Calculated properties

compound; space group; case; functional; volume [Å³/atom]
In2Sr3O6; I4/mmm, tetragonal; (001)-plane biaxial strain: +1.5%; r²SCAN; 16.1